{"formula": "BiSr4Te2Br", "sg": "I4/mmm", "case": "(100) surface plane, d_slab = 9.9 Å", "xc": "r2SCAN", "computed energy band gap [eV]": 1.40}
{"formula": "Al2Ru3W", "case": "slab cut parallel to the (110) plane, ~8 Å slab cut parallel to {110} of the cubic parent structure, with Ga occupying the outermost Al sites", "xc": "PBEsol", "work function φ [eV]": 4.87}
{"formula": "In8Cu4Ca", "sg": "C2/m", "case": "neutral calcium-on-indium antisite defect (10-fold site), 26-atom supercell", "xc": "LDA", "electronic density of states near the Fermi level (within about 0.4 eV) [states/eV per atom]": 0.342}
{"formula": "OsK2Br6", "sg": "C2/m", "case": "(110) surface plane, d_slab = 17.6 Å", "xc": "HSE06", "surface formation energy [J/m^2]": 0.05}
{"formula": "MoTa2Zr2C5", "sg": "Imm2", "case": "(010) surface plane, d_slab = 9.0 Å", "xc": "r²SCAN+rVV10", "computed energy band gap [eV]": 0.00}
{"formula": "Sc6GeS5", "sg": "C2/m", "case": "boron-for-sulfur substitution (site 3 of 3), 1 out of 20", "xc": "HSE06", "remark": "doubtful", "substitution energy E_sub [eV]": 2.15}
{"formula": "Cu4AuRh", "sg": "F-43m", "case": "neutral copper-on-rhodium antisite defect, vs. pure elements, 24 atoms/cell", "xc": "PBEsol", "energy of formation [eV]": 0.14}
{"formula": "RuCu2Al3", "sg": "P4/mmm", "case": "neutral Ru vacancy, 24-atom cell, from the pure elements", "xc": "HSE06", "remark": "doubtful: it includes the strain energy of another functional's geometry", "energy of formation [eV]": 2.75}
{"formula": "1T-SiTe2", "case": "manganese-for-silicon substitution, 1 out of 9", "xc": "LDA", "spin polarization near the Fermi level [%]": -6.14, "maximum local spin moment [μB]": 2.731}
{"formula": "AgPd2IrO6", "sg": "R3", "xc": "optB86b-vdW", "volume [A^3/atom]": 11.8}
{"formula": "Cu3KRb2As2", "sg": "R-3m", "xc": "HSE06", "elastic stiffness c44 [GPa]": 10.71, "νH": 0.350, "polycrystalline longitudinal elastic wave velocity vl [km/s]": 2.876, "aggregate shear-wave velocity VS [km/s]": 1.381, "elastic-constant Debye temperature TD [K]": 153.6}
{"formula": "Sc8C3Se3O", "sg": "R-3m", "case": "phosphorus-for-carbon substitution, 1 out of 6", "xc": "PBEsol", "substitution energy E_sub [eV]": -0.94}
{"formula": "YLuO3", "sg": "R3c", "case": "neutral Lu vacancy, 30-atom cell, from the pure elements", "xc": "MS1", "remark": "doubtful: it includes the strain energy of another functional's geometry", "energy of formation [eV]": 12.72}
{"formula": "InAsO4", "sg": "I41/amd", "case": "neutral indium-site vacancy, 36-atom supercell", "xc": "mTASK", "maximum local spin moment [μB]": 0.741}
{"formula": "In5S7", "sg": "C2/m", "case": "Se substituting for S (site 3 of 4), 1 in 21", "xc": "MS1", "electronic density of states near the Fermi level (within about 0.4 eV) [states/eV per atom]": 0.142}
{"formula": "LaAs2", "sg": "P21/c", "case": "(001) surface, 5.1 Å film", "xc": "HISS+SOC", "CBM depth below vacuum [eV]": 3.05}
{"formula": "wurtzite-stannite Cu2MgSiSe4", "case": "tungsten-for-silicon substitution, x_W = 25%", "xc": "r²SCAN+D3(BJ)", "net spin magnetisation per cell [μB]": 2, "maximum local spin moment [μB]": 1.233}
{"formula": "Y8GeSe3S3", "sg": "R-3m", "case": "neutral sulfur-site vacancy, vs. pure elements, 30 atoms/cell", "xc": "r2SCAN", "energy of formation [eV]": 4.97}
{"formula": "Co6BGe2", "sg": "P-62m", "xc": "PBEsol", "calculated density [g/cm^3]": 9.069, "mean NN distance [Å]": 2.228, "length of lattice vector a [Å]": 6.313, "lattice constant c [Å]": 2.704, "average distance between Ge and its 11 nearest neighbours [Å]": 2.464}
{"formula": "Nb2Zr2C3", "sg": "R-3m", "xc": "r2SCAN", "electronic density of states near the Fermi level (within about 0.4 eV) [states/eV per atom]": 0.495}
{"formula": "L10 NiPt", "sg": "P4/mmm", "case": "Zn substituting for Ni, 1 in 16", "xc": "r2SCAN", "substitution energy E_sub [eV]": -0.87}
{"formula": "VTiO4", "sg": "I-4m2", "xc": "PBEsol", "net magnetic moment μ [Bohr magnetons per atom]": 0.16}
{"formula": "AlCa3Na3Sb4", "sg": "P63mc", "case": "neutral sodium-site vacancy, vs. pure elements, 44 atoms/cell", "xc": "r2SCAN", "remark": "doubtful", "energy of formation [eV]": 1.63}
{"formula": "Ta4HfC2N2", "sg": "C2/m", "xc": "SG4", "formation enthalpy [eV/atom]": -0.94}
{"formula": "InLiSi2O6", "sg": "C2/c", "case": "antimony-for-silicon substitution, 1 out of 8", "xc": "HSE06", "computed gap between the highest occupied and lowest unoccupied levels [eV]": 1.878, "net spin magnetisation per cell [μB]": 1, "maximum local spin moment [μB]": 0.370}
{"formula": "ZrHf3C2N2", "sg": "P4mm", "case": "boron-for-carbon substitution (next to 5 Hf and 1 Zr), 1 out of 8", "xc": "MACE-MPA-0 (machine-learned potential)", "substitution energy E_sub [eV]": 1.36}
{"formula": "Ca4AgCuN2", "sg": "Amm2", "case": "(110) surface, 7.1 Å film", "xc": "HISS", "work function φ [eV]": 3.40}
{"formula": "LaO2", "sg": "C2/m", "case": "selenium-for-oxygen substitution (5-fold site), 1 out of 36", "xc": "HSE06", "length of lattice vector a [Å]": 6.870, "lattice parameter b [Å]": 4.103, "lattice constant c [Å]": 6.758, "average distance from the impurity site to its closest neighbour [Å]": 1.795, "relative change in volume per atom [%]": 2.206}
{"formula": "CuCo2MnN", "sg": "P2/m", "case": "chromium-for-copper substitution, 1 out of 6", "xc": "HSE06", "electronic density of states near the Fermi level (within about 0.4 eV) [states/eV per atom]": 0.153, "spin polarization near the Fermi level [%]": -24.25, "net spin magnetisation per cell [μB]": 47.66, "maximum local spin moment [μB]": 3.922}
{"formula": "Pd3Ta", "sg": "Pmmn", "case": "(001) surface plane, d_slab = 9.7 Å", "xc": "MS-PBEl", "remark": "doubtful: it includes the strain energy of another functional's geometry", "surface formation energy [J/m^2]": 1.79}
{"formula": "Hg3Te2Cl2", "sg": "I213", "case": "I substituting for Te, 1 in 8", "xc": "r2SCAN", "remark": "doubtful", "substitution energy E_sub [eV]": 0.96}
{"formula": "TiBaO3", "sg": "C2/m", "case": "(001) surface plane, d_slab = 12.1 Å", "xc": "PBEsol", "ionisation energy [eV]": 6.26}